First-principles data

Within r²SCAN, the (112̄0) surface plane of silver aluminum telluride in No. 166 (t_film = 4.1 Å) is found to have an E_vac − E_CBM of 3.32 eV. Within HSE06, a sheet of Bi1 Sb1 Se3 in No. 160 (1L) (remark: doubtful) is found to have an E_vac − E_CBM of 4.78 eV. A (010) film of Cd2SnO4 (about 10 Å thick, with Zn for the outermost Cd) was studied in HSE06, where its E_vac − E_CBM equals 5.30 eV. The (110) surface of CrTaO4 in I41md (4.7 Å film) was studied in PBEsol, where its E_vac − E_CBM equals 5.03 eV. Within PBEsol, the (001) surface plane of Al1 N2 Sc1 in No. 141 (t_film = 8.4 Å) is found to have an E_vac − E_CBM of 2.60 eV. The (111) surface plane of germanium (H-terminated 13.1 Å slab) was studied in LDA, where its E_vac − E_CBM equals 3.41 eV. The (100) surface plane of As2 Ga3 P1 in No. 44 (t_film = 6.0 Å) was studied in revPBE, where its E_vac − E_CBM equals 4.55 eV. A sheet of O2 Pt1 Zn1 in No. 129 (1L) was studied in HSE06@PBE, where its E_vac − E_CBM equals 4.53 eV. The (110) surface plane of stishovite (silica) (t_film = 5.9 Å) was studied in HSE06@PBE, where its E_vac − E_CBM equals 3.38 eV. When SiO2 (amorphous) is measured, the electron affinity is 0.9 eV (298 K). The (110) surface plane of β-lutetium pyrosilicate (t_film = 16.0 Å) was studied in BLYP, where its E_vac − E_CBM equals 2.10 eV. Within PBEsol, the (112̄0) surface plane of rhombohedral lithium niobate in No. 161 (t_film = 10.3 Å) is found to have an E_vac − E_CBM of 3.86 eV. Experiment gives LiNbO3 (R3c) an electron affinity of 1.5 eV. Within PBE+D3(BJ), the (101̄0) surface plane of 2H-gallium antimonide (t_film = 14.9 Å) is found to have an E_vac − E_CBM of 3.78 eV. Measurements on GaSb (cubic, F-43m) find an electron affinity of 4.06 eV (300 K). A sheet of Bi1 Sb3 Se3 Te3 in No. 6 (2-layer slab) was studied in LAK (remark: doubtful), where its E_vac − E_CBM equals 3.92 eV. The (101̄0) surface plane of Ag1 Cl2 Li1 in No. 166 (t_film = 8.6 Å) was studied in r²SCAN, where its E_vac − E_CBM equals 3.74 eV. Within HSE06@PBE, the (0001) surface plane of tin dioxide in No. 154 (t_film = 8.5 Å) is found to have an E_vac − E_CBM of 5.62 eV. In the lab, SnO2 (phase not stated) shows an electron affinity of 4.3 eV (conduction band minimum relative to vacuum). A sheet of Hf3 S6 Se2 Sn1 in No. 12 (1L) was studied in r²SCAN+D3(BJ), where its E_vac − E_CBM equals 6.24 eV. Within PBE, the (10-10) surface of wurtzite HgS in P63mc (3.7 Å film) is found to have an E_vac − E_CBM of 4.59 eV. A sheet of MnNiCl2Br2 in C2/m (2 layers) was studied in LDA, where its E_vac − E_CBM equals 5.87 eV. The (112̄0) surface plane of Al1 Sb2 Sc1 in No. 160 (t_film = 6.7 Å) was studied in HSE06 (remark: doubtful: the cell's symmetry or starting geometry may have kept it from a lower structure), where its E_vac − E_CBM equals 4.21 eV. A sheet of Si2GeP3 was studied in revTPSS (remark: doubtful: the result may have an error that comes from the set-up or the analysis), where its E_vac − E_CBM equals 3.97 eV. A sheet of WMoS4 in Cm (1 layer) was studied in HSE06@PBE, where its E_vac − E_CBM equals 3.62 eV. A (001) film of SnGeO4 (about 8 Å thick ({101} on the underlying tetragonal axes), with Se for the outermost O) was studied in PBE, where its E_vac − E_CBM equals 5.22 eV. Within PBEsol, the (112̄0) surface plane of Cd1 Pb1 Se1 Te1 in No. 156 (t_film = 4.6 Å) is found to have an E_vac − E_CBM of 3.29 eV. Within PBE+D3, the (112̄0) surface plane of Al3 As4 Ga2 Sb1 in No. 160 (t_film = 6.1 Å) is found to have an E_vac − E_CBM of 4.81 eV.